Crystal	Symmetry	System	Method	Result
LaPdZnGe₂	I4̄m2	(110) plane strained biaxially by +2%	GGA-PBEsol	mean density of states in a window of roughly ±0.2 eV centred on EF 0.253 states/eV per atom; E(ε) − E(0) 7.771 meV per atom; direction-averaged in-plane stress σip (positive for tension) 3.274 GPa
In₂C₃	C2/m	-	HSE	mean density of states in a window of roughly ±0.2 eV centred on EF 0.066 states/eV per atom